DFT results

* neon–barium neutral-atom pair in isolation, spin treatment: unrestricted, state: lowest found: scalar-relativistic r2SCAN (remark: the basis may hold a barely bound electron too tightly) net number of unpaired spins at a separation of 0.35 Å 0.00
* reaction Ir(hfac)(CO)2* + O* → Ir(CO)2* + CF3C(O)2CHC(CF3)O* on Ir(211), hfac: hexafluoroacetylacetonate: r2SCAN+rVV10//rev-vdW-DF2 (remark: the same calculation in rev-vdW-DF2 missed its lab check; the path may rise further; only an estimate, as no saddle converged) E_act vs. separately adsorbed reactants 1.84 eV
* dissociation of adsorbed Al(N(CH3)3) into adsorbed Al and adsorbed N(CH3)3 on Al/Rh-terminated RhAl(110): r2SCAN+rVV10//rev-vdW-DF2 (remark: this method puts whole depositions too far uphill) reaction energy relative to isolated adsorbed species, without coadsorbate interactions 0.62 eV
* an O vacancy with added 2 H near the interface of amorphous HfO2 on amorphous In3GaZn2O8, 0.0 Å into the amorphous HfO2 from interface 2: DFT-HSE06 (remark: one site in one model; includes a wider rearrangement of the stack; a lower structure may be missing; the passivant doesn't stay bonded at the defect; a nearby site is lower; a lower state of another sort isn't counted; not checked against measurements) binding energy (positive if bound) relative to 2 separate atoms of interstitial H 5.6 Å into the amorphous HfO2, Fermi level at the VBM of amorphous In3GaZn2O8 -0.70 eV, H binding energy, positive when bound, referenced to 2 separate H_i 5.6 Å into a-HfO2, E_F at mid-gap of a-In3GaZn2O8 -0.70 eV, energy gained by binding 2 separate interstitial H atoms from 5.6 Å into a-HfO2 (positive if bound), E_F at the bottom of the a-In3GaZn2O8 conduction band -0.70 eV
* slab model of the orthorhombic Pca21 HfO2 (001) surface (free-standing, 2 cation layers), 1 by 2 cell, polar axis c, positive face gains and negative face loses 1 O²⁻ per 52 Å² cell, face names follow the film's polarization when cut: LDA on r2SCAN+rVV10 geometries (remark: not checked against measurements; the film left that phase as it relaxed, and what it became depends on the search; rough, as the bare film leaves this phase) per-pair energy of adding charges to the surfaces of the bare film (negative means energetically favourable) -0.490 eV
* shorted thin-film capacitor of wurtzite-structured Al0.67Sc0.33N(0001) with Si-terminated NiSi2(111) as top and bottom electrodes, 8 cation planes thick, ordered alloy with zigzag chains of the rarer cation, fluorite-type NiSi2 strained to fit the film, abrupt single-domain model: r2SCAN+rVV10 (remark: not checked against measurements) ratio of the out-of-plane polarization in the middle of the film to that of the bulk 100 %
* hydroxylated (0001) surface of α-Al2O3 at OH coverages of 5.1 nm⁻² (terminal) and 5.1 nm⁻² (bridging), band of the antisymmetric Al-O stretch of OH bonded to three Al (mixed with the skeletal bend at OH bonded to three Al; bend of OH bonded to Al; 7 modes per cell), A_cell = 1.4 nm²: DFT-PBEsol average interatomic distance in the bonds that stretch 1.855 Å
* gas-phase dissociation Ni(CO)2(CNMe)⁻ → Ni(CO)2 + CNMe⁻ (as loosely held pieces), CNMe: methyl isocyanide: ωB97M-V//ωB97X-D3(BJ) (remark: not checked against measurements) 0 K dissociation energy 2.06 eV